First-principles data

| formula | symmetry | case | functional | remark | result |
|---|---|---|---|---|---|
| monoclinic Ba2BrCIN2 | Cm | 3 GPa | MACE-MPA-0+D3(BJ) (machine-learned potential) | doubtful: it relaxed to a cell whose proportions differ from the given one's by over 8% | atomic volume 26.2 Å³ per atom |
| cubic MgO2 | - | -1.5% uniaxial strain parallel to [001] | r²SCAN | - | atomic volume 9.3 Å³ per atom |
| monoclinic CsFr2I6K3 | C2/m | - | GGA-PBEsol | - | atomic volume 50.0 Å³ per atom |
| monoclinic Cs3In2RbTe4Tl2 | Pm | - | DFT-LDA | - | calculated E_gap 1.20 eV |